(100)-oriented pyrite-type iron diselenide surface, outermost layer Se, subsurface Fe / r2SCAN meta-GGA / energy of occupied surface states above the valence band maximum 0.10 eV / directionally averaged tensile surface stress 0.3 N/m
(100)-oriented tetragonal CuGaS4Sn surface (I-4, tetragonal), outermost layer a half-occupied layer of S, subsurface a half-occupied layer of S and CuGaSn / r2SCAN meta-GGA / energy of occupied surface states above the valence band maximum 0.54 eV / E_CBM − ESS (lowest unoccupied surface state) 0.40 eV / directionally averaged tensile surface stress 0.1 N/m
(010)-oriented monoclinic H2NaO8P2Sc surface (Cc, monoclinic), outermost layer HO, subsurface 2 O, O, H, a half-occupied layer of P, PO, O and HO / r2SCAN meta-GGA / energy of occupied surface states above the valence band maximum 0.84 eV / directionally averaged tensile surface stress 0.7 N/m
(210)-oriented antiperovskite ClNa3O surface, outermost layer a half-occupied layer of NaCl, subsurface Na2O / r2SCAN meta-GGA / energy of occupied surface states above the valence band maximum 0.99 eV / E_CBM − ESS (lowest unoccupied surface state) 0.12 eV / directionally averaged tensile surface stress 0.3 N/m